Computed values

* gaseous Zr(NMe2)2(OH), name: bis(dimethylamido)(hydroxo)zirconium: binary-encounter-Bethe (BEB) theory on G0W0 levels//ωB97X-D3(BJ) (remark: not checked against measurements) peak total electron-impact ionization cross section 25.6 Å², electron energy at the peak of the ionization cross section 72 eV
* gaseous SnCl3Br, name: bromotrichlorotin: binary-encounter-Bethe (BEB) theory on Hartree-Fock orbitals with an ωB97M-V threshold (remark: this method missed its lab check) peak total electron-impact ionization cross section 15.7 Å²
* gaseous In(O2CH)2, name: bis(formato)indium: binary-encounter-Bethe (BEB) theory on Hartree-Fock orbitals with an ωB97M-V threshold (remark: this method missed its lab check) peak total electron-impact ionization cross section 12.1 Å²
* gaseous AlH2Et, name: ethyldihydridoaluminium: binary-encounter-Bethe (BEB) theory on Hartree-Fock orbitals with an ωB97M-V threshold (remark: this method missed its lab check) peak total electron-impact ionization cross section 9.69 Å²
* gaseous Se(NH2)(OiPr), name: amido(isopropoxo)selenium: binary-encounter-Bethe (BEB) theory on Hartree-Fock orbitals with an ωB97M-V threshold (remark: this method missed its lab check) peak total electron-impact ionization cross section 15.6 Å²
* gaseous Y(NH2)(OEt)2, name: amidodiethoxoyttrium: binary-encounter-Bethe (BEB) theory on G0W0 levels//ωB97X-D3(BJ) (remark: not checked against measurements) peak total electron-impact ionization cross section 23.7 Å², electron energy at the peak of the ionization cross section 76 eV
* gaseous TeH(vinyl), name: hydrido(vinyl)tellurium: binary-encounter-Bethe (BEB) theory on Hartree-Fock orbitals with an ωB97M-V threshold (remark: this method missed its lab check) peak total electron-impact ionization cross section 10.5 Å²
* gaseous Si(OH)(OMe)2, name: hydroxodimethoxosilicon: binary-encounter-Bethe (BEB) theory on Hartree-Fock orbitals with an ωB97M-V threshold (remark: this method missed its lab check) peak total electron-impact ionization cross section 12.7 Å²
* gaseous InMe2(iPr-amd), name: (N,N'-diisopropylacetamidinato)dimethylindium: binary-encounter-Bethe (BEB) theory on Hartree-Fock orbitals with an ωB97M-V threshold (remark: this method missed its lab check) peak total electron-impact ionization cross section 34.1 Å²
* gaseous Mo(NH2)4, name: tetraamidomolybdenum: binary-encounter-Bethe (BEB) theory on G0W0 levels//ωB97X-D3(BJ) (remark: not checked against measurements) peak total electron-impact ionization cross section 19.5 Å², electron energy at the peak of the ionization cross section 70 eV
* gaseous SeMeBr, name: bromo(methyl)selenium: binary-encounter-Bethe (BEB) theory on Hartree-Fock orbitals with an ωB97M-V threshold (remark: this method missed its lab check) peak total electron-impact ionization cross section 11.2 Å²
* gaseous HfF2(NMe2), name: (dimethylamido)difluorohafnium: binary-encounter-Bethe (BEB) theory on G0W0 levels//ωB97X-D3(BJ) (remark: not checked against measurements) peak total electron-impact ionization cross section 15.1 Å², electron energy at the peak of the ionization cross section 82 eV
* gaseous NiCl2(NH3), name: amminedichloronickel: binary-encounter-Bethe (BEB) theory on G0W0 levels//ωB97X-D3(BJ) (remark: not checked against measurements) peak total electron-impact ionization cross section 13.1 Å², electron energy at the peak of the ionization cross section 81 eV
* gaseous SbO2Cl, name: chlorodioxoantimony: binary-encounter-Bethe (BEB) theory on G0W0 levels//ωB97X-D3(BJ) (remark: this method missed its lab check) peak total electron-impact ionization cross section 10.1 Å²
* gaseous Te(iPr)Cl, name: chloro(isopropyl)tellurium: binary-encounter-Bethe (BEB) theory on Hartree-Fock orbitals with an ωB97M-V threshold (remark: this method missed its lab check) peak total electron-impact ionization cross section 16.1 Å²
* gaseous TaCl, name: tantalum monochloride: binary-encounter-Bethe (BEB) theory on G0W0 levels//ωB97X-D3(BJ) (remark: not checked against measurements; a ground state's spin is unsure) peak total electron-impact ionization cross section 10.4 Å², electron energy at the peak of the ionization cross section 56 eV